Calculated properties

DD-PBE0 run on ordered Mg₀.₈Zn₀.₂O in I4/m, (100)-plane biaxial strain: +0.5% finished: computed minimum vertical band gap = 6.683 eV
LDA run on Sn3S2Se2Te2 in P3m1 finished: cell volume per atom = 25 Å3/atom
DD-PBE0 run on RuO4 in C2/c finished: computed minimum vertical band gap = 5.598 eV
optB86b-vdW run on In2PAs in R3m finished: computed E_g = 0.0 eV
rVV10 run on Bi2TeSe2 in C2/m finished: E_form = -0.3 eV atom⁻¹ [observed: Bi2TeSe2 (R-3m): formation enthalpy -128 kJ/mol, or -0.265 eV/atom]
PBEsol run on ordered CdS₀.₇₅Te₀.₂₅ in P3m1 finished: E_form = -0.5 eV atom⁻¹
r²SCAN+SOC run on Ni₆CuNb in Cmmm, at 2 GPa finished: cell volume per atom = 11 Å3/atom
PBEsol run on CoCsS₂ in Immm, -2.4% uniaxial deformation along [001] finished: frequency of the lowest Γ-point optical mode (negative values denote imaginary frequencies) = 29.70 cm^-1
PBEsol run on Ag₂Ba₂AsP in P6̄m2 finished: frequency of the lowest Γ-point optical mode (negative values denote imaginary frequencies) = 68.63 cm^-1
PBEsol run on ordered GaAs₀.₈Sb₀.₂ in Imm2 (remark: without LO-TO splitting) finished: top zone-centre optical mode = 260 cm^-1
HSE06+BSE run on MgZnO2 in R3m, at 4 GPa finished: refractive index at λ = 589 nm from the Bethe–Salpeter equation = 2.008
PBEsol run on TiTaHfSi₆ in P2 finished: cell volume per atom = 15 Å3/atom
r2SCAN run on Cd₃S₂Se in Cmc2₁ finished: frequency of the lowest Γ-point optical mode (negative values denote imaginary frequencies) = 38.96 cm^-1, average lattice thermal conductivity at 300 K = 7.868 W/m-K, average κ_L at 300 K (isotopically pure) = 8.063 W/m-K
MS-B86bl run on Ni₂GeO₄ in Fd3̄m, at 4 GPa finished: cell volume per atom = 10 Å3/atom
r²SCAN+SOC run on CaPtPb2O6 in Cmmm, at 5 GPa (remark: doubtful) finished: DOS within ~0.2 eV of E_F = 0.130 states/eV per atom
SCAN+rVV10 run on ordered Cs₀.₅Rb₀.₅I in P4/mmm finished: cell volume per atom = 45 Å3/atom